r2SCAN run on tetragonal Nb3Ru5B2 (space group P4/mbm), (100) surface, Nb-terminated, with Ru beneath and, on the other side, B-terminated, with Ru beneath finished: mean surface energy = 2.99 J/m², mean tensile surface stress averaged over directions = 2.5 N/m
r2SCAN run on CaCu5-type YFe5 (space group P6/mmm), (10-11) surface, terminated by half a layer of Fe, with Fe and Fe beneath and, on the other side, terminated by half a layer of Fe, with YFe2 beneath finished: mean surface energy = 2.03 J/m², mean tensile surface stress averaged over directions = 1.3 N/m
r2SCAN run on orthorhombic La2NiRhGe4 (space group Amm2), (001) surface, Ge-terminated, with La beneath finished: mean surface energy = 1.38 J/m², mean tensile surface stress averaged over directions = 0.3 N/m
r2SCAN+rVV10 run on monoclinic Y6Bi2SbTe3 (space group C2/m), (001) surface, terminated by half a layer of Y, with Te and Y beneath and, on the other side, terminated by half a layer of Y, with Bi beneath finished: mean surface energy = 1.16 J/m², mean tensile surface stress averaged over directions = 0.6 N/m
r2SCAN run on orthorhombic Ru2Ge3 (space group Pbcn), (100) surface, Ge-terminated, with 2 Ru beneath and, on the other side, Ge-terminated, with Ge and Ru beneath finished: mean surface energy = 2.02 J/m², mean tensile surface stress averaged over directions = 2.2 N/m
r2SCAN run on 33R-silicon carbide (space group R3m), (01-12) surface, Si-terminated, with C (out of SiC) and Si beneath and, on the other side, C-terminated, with Si, C, Si (out of SiC) and C beneath finished: mean surface energy = 3.65 J/m², mean tensile surface stress averaged over directions = -0.6 N/m; vs lab value: SiC (phase not stated): mean surface energy 2.8 J/m² (ceramic)
r2SCAN run on orthorhombic Ca3Ir3Zn (space group Cmcm), (001) surface, CaIr-terminated, with Ca beneath and, on the other side, Ca-terminated, with Ir beneath finished: mean surface energy = 1.34 J/m², mean tensile surface stress averaged over directions = 0.5 N/m
r2SCAN run on trigonal Sr3ZnTa2O9 (strontium zinc tantalate) (space group P-3m1), (10-11) surface, terminated by half a layer of ZnO2, with SrO beneath finished: mean surface energy = 1.12 J/m², filled surface states above valence top = 0.11 eV, empty surface states below conduction bottom = 0.15 eV, mean tensile surface stress averaged over directions = 0.3 N/m
r2SCAN run on orthorhombic Mn3Si (trimanganese silicide) (space group Pmmn), (010) surface, terminated by 2 Mn, with MnSi beneath and, on the other side, MnSi-terminated, with 2 Mn beneath finished: mean surface energy = 1.81 J/m², mean tensile surface stress averaged over directions = 1.7 N/m
r2SCAN run on orthorhombic Pb6CdTeO10 (space group C2221), (001) surface, terminated by half a layer of O, with O and PbTe beneath and, on the other side, Pb-terminated, with half a layer of O and O beneath finished: mean surface energy = 0.57 J/m², filled surface states above valence top = 0.16 eV, mean tensile surface stress averaged over directions = 0.0 N/m
r2SCAN run on cubic Mn2Fe21B6 (space group Fm-3m), (100) surface, terminated by 2 Mn, with B beneath and, on the other side, B-terminated, with 4 Fe beneath finished: mean surface energy = 2.62 J/m², mean tensile surface stress averaged over directions = 2.2 N/m
r2SCAN run on cubic BaNbO3, (100) surface, NbO2-terminated, with BaO beneath and, on the other side, BaO-terminated, with NbO2 beneath finished: mean surface energy = 1.27 J/m², mean tensile surface stress averaged over directions = 2.4 N/m
r2SCAN run on tetragonal Mg2CrIr5B2 (space group P4/mbm), (110) surface, terminated by 2 Cr, with MgIr2 beneath and, on the other side, MgIr2-terminated, with B beneath finished: mean surface energy = 2.27 J/m², mean tensile surface stress averaged over directions = 3.1 N/m
r2SCAN run on huntite-type YGa3(BO3)4 (space group R32), (11-23) surface, ending in O over 2 O and B and, on the other side, ending in O over 2 O finished: mean surface energy = 1.11 J/m², filled surface states above valence top = 0.92 eV, empty surface states below conduction bottom = 1.75 eV, mean tensile surface stress averaged over directions = 1.8 N/m
r2SCAN run on monoclinic Fe6Ga5 (space group C2/m), (11-1) surface, terminated by half a layer of Ga, with Fe, Ga, Fe, Ga, Fe, 2 Ga and Fe beneath and, on the other side, terminated by half a layer of Ga, with Fe, Fe, Fe, Fe, 2 Ga, Fe, 2 Ga, Fe, Fe, Fe, Fe, 2 Ga and Fe beneath finished: mean surface energy = 1.71 J/m², mean tensile surface stress averaged over directions = 0.9 N/m
r2SCAN run on orthorhombic Zn2NiO4 (space group Imma), (101) surface, Zn-terminated, with Zn and 4 O beneath and, on the other side, Zn-terminated, with 4 O beneath finished: mean surface energy = 1.38 J/m², mean tensile surface stress averaged over directions = -1.1 N/m
r2SCAN run on 3R-silver nickelate, (10-11) surface, Ag-terminated, with O beneath and, on the other side, O-terminated, with Ni beneath finished: mean surface energy = 1.47 J/m², mean tensile surface stress averaged over directions = 2.4 N/m
r2SCAN+U run on tetragonal Ca3Mn2O6 (space group I4/mmm), (001) surface, Mn-terminated, with 2 O beneath and, on the other side, Ca-terminated, with O beneath finished: mean surface energy = 1.12 J/m², empty surface states below conduction bottom = 0.42 eV, mean tensile surface stress averaged over directions = 1.7 N/m
r2SCAN+rVV10 run on monoclinic C8H8BF2LiN2O4 (space group P21/m), (010) surface, terminated by N (out of ON), with C, 2 H, C, C, 2 H, 2 H, C, C, 2 H, C, ON, O, C, LiBF2, C, O, ON, C, 2 H, C, C, 2 H, 2 H, C, C, 2 H, C, ON and O beneath and, on the other side, terminated by O (out of ON), with O, C, LiBF2, C, O, ON, C, 2 H, C, C, 2 H, 2 H, C, C, 2 H, C, ON, O, C, LiBF2, C, O, ON and C beneath finished: mean surface energy = 0.22 J/m², filled surface states above valence top = 0.27 eV, mean tensile surface stress averaged over directions = 0.0 N/m
r2SCAN run on FeNi2Rh (space group P4/mmm), (100) surface, ending in FeNi over NiRh and, on the other side, ending in NiRh over FeNi finished: mean surface energy = 2.54 J/m², mean tensile surface stress averaged over directions = 2.5 N/m
r2SCAN run on hexagonal monocalcium aluminate, (11-20) surface, Ca6O6-terminated, with O beneath and, on the other side, O-terminated, with 2 Al beneath finished: mean surface energy = 1.54 J/m², filled surface states above valence top = 0.88 eV, empty surface states below conduction bottom = 0.55 eV, mean tensile surface stress averaged over directions = 0.5 N/m
r2SCAN run on hexagonal ThCoSn (space group P-62m), (10-10) surface, Sn-terminated, with Co beneath and, on the other side, ThCoSn-terminated, with Sn beneath finished: mean surface energy = 1.31 J/m², mean tensile surface stress averaged over directions = 1.3 N/m
r2SCAN+rVV10 run on BaAg2GeSeS3 (space group P1), (10-1) surface, ending in half a plane of Ba over S finished: mean surface energy = 0.59 J/m², mean tensile surface stress averaged over directions = 0.3 N/m
r2SCAN run on tetragonal Ba6ZnAl (space group I4/mmm), (101) surface, Ba-terminated, with Al beneath and, on the other side, Ba-terminated, with Ba and Zn beneath finished: mean surface energy = 0.40 J/m², mean tensile surface stress averaged over directions = 0.4 N/m